Compound; Symmetry; System; Theory; Remark; Result
LaCoAl6; #123; -; r²SCAN; -; density of states within about 0.2 eV of the Fermi energy 0.395 states/eV per atom
Ge5CdSe4Te2; #25; -; rMS-RPBEl; doubtful: it includes the strain energy of another functional's geometry; formation energy per atom 0.0 eV per atom
Sb4S2SeTe3; #44; -; HSE06; -; theoretical band gap 0.0 eV
SrCaCu2As2; #164; under uniaxial strain of +0.75% in the [0001] direction; rMS-RPBEl; -; density of states within about 0.2 eV of the Fermi energy 0.107 states/eV per atom